First-principles data

Ba4TiSb4 (No. 137) by r2SCAN+rVV10 => percentage change in lattice constant a for a volume change of 1% 0.32, percent c-axis strain at 1% volumetric strain 0.36
Ti3Si2 (No. 127) by r²SCAN => percentage change in lattice constant a for a volume change of 1% 0.26, percent c-axis strain at 1% volumetric strain 0.49
FeSi4P4 (No. 1) by r²SCAN => percentage change in lattice constant a for a volume change of 1% 0.33, per cent change in b-axis length for a unit-cell volume change of 1 per cent 0.34, percent c-axis strain at 1% volumetric strain 0.33
LaFe2P2 (No. 139) by r²SCAN (remark: In frozen waves, with the same functional and other k-points, the mode nearest to the one at 173 cm⁻¹ lies at 202, so that frequency is doubtful) => percentage change in lattice constant a for a volume change of 1% 0.24, percent c-axis strain at 1% volumetric strain 0.52
Zr3Al2 (No. 136) by r²SCAN => percentage change in lattice constant a for a volume change of 1% 0.32, percent c-axis strain at 1% volumetric strain 0.36
ilmenite-type CuVO3 (No. 148) by r²SCAN => percentage change in lattice constant a for a volume change of 1% 0.23, percent c-axis strain at 1% volumetric strain 0.53
brownmillerite-type dicalcium aluminate by r²SCAN => percentage change in lattice constant a for a volume change of 1% 0.30, per cent change in b-axis length for a unit-cell volume change of 1 per cent 0.33, percent c-axis strain at 1% volumetric strain 0.37
CoTa2O6 (P42/mnm) by r2SCAN+U => percentage change in lattice constant a for a volume change of 1% 0.39, percent c-axis strain at 1% volumetric strain 0.23
Nd5Ge3C (No. 193) by r²SCAN => percentage change in lattice constant a for a volume change of 1% 0.28, percent c-axis strain at 1% volumetric strain 0.44
YSi2 (P6/mmm) by r²SCAN => percentage change in lattice constant a for a volume change of 1% 0.29, percent c-axis strain at 1% volumetric strain 0.42
BaY2Se4 (No. 62) by r2SCAN+rVV10 => percentage change in lattice constant a for a volume change of 1% 0.42, per cent change in b-axis length for a unit-cell volume change of 1 per cent 0.30, percent c-axis strain at 1% volumetric strain 0.28
CaCrF5 (C2/c) by r2SCAN+U => percentage change in lattice constant a for a volume change of 1% 0.27, per cent change in b-axis length for a unit-cell volume change of 1 per cent 0.39, percent c-axis strain at 1% volumetric strain 0.32
Mg14CdZnO16 (No. 123) by r²SCAN => percentage change in lattice constant a for a volume change of 1% 0.33, percent c-axis strain at 1% volumetric strain 0.34
NaMg2(SO3)2(OH)·H2O (No. 2) by r2SCAN+rVV10 => percentage change in lattice constant a for a volume change of 1% 0.20, per cent change in b-axis length for a unit-cell volume change of 1 per cent 0.45, percent c-axis strain at 1% volumetric strain 0.20
Sr3W2O9 (No. 15) by r²SCAN => percentage change in lattice constant a for a volume change of 1% 0.25, per cent change in b-axis length for a unit-cell volume change of 1 per cent 0.39, percent c-axis strain at 1% volumetric strain 0.35
SmRuAsO (No. 129) by r²SCAN => percentage change in lattice constant a for a volume change of 1% 0.19, percent c-axis strain at 1% volumetric strain 0.62
InAl2N3 (Cc) by r²SCAN => percentage change in lattice constant a for a volume change of 1% 0.33, per cent change in b-axis length for a unit-cell volume change of 1 per cent 0.32, percent c-axis strain at 1% volumetric strain 0.35
YSc5N6 (No. 12) by r²SCAN => percentage change in lattice constant a for a volume change of 1% 0.33, per cent change in b-axis length for a unit-cell volume change of 1 per cent 0.34, percent c-axis strain at 1% volumetric strain 0.33
monoclinic cobalt monogermanide by r²SCAN => percentage change in lattice constant a for a volume change of 1% 0.47, per cent change in b-axis length for a unit-cell volume change of 1 per cent 0.23, percent c-axis strain at 1% volumetric strain 0.26
Cu2CdGeTe4 (I-42m) by r2SCAN+rVV10 => percentage change in lattice constant a for a volume change of 1% 0.32, percent c-axis strain at 1% volumetric strain 0.35
scheelite-type hafnium germanate by r²SCAN => percentage change in lattice constant a for a volume change of 1% 0.27, percent c-axis strain at 1% volumetric strain 0.47
orthorhombic LuAP by r²SCAN => percentage change in lattice constant a for a volume change of 1% 0.34, per cent change in b-axis length for a unit-cell volume change of 1 per cent 0.35, percent c-axis strain at 1% volumetric strain 0.31
CdSb2 (No. 98) by r2SCAN+rVV10 => percentage change in lattice constant a for a volume change of 1% 0.40, percent c-axis strain at 1% volumetric strain 0.19
zirconium monosulfide (No. 129) by r²SCAN => percentage change in lattice constant a for a volume change of 1% 0.25, percent c-axis strain at 1% volumetric strain 0.51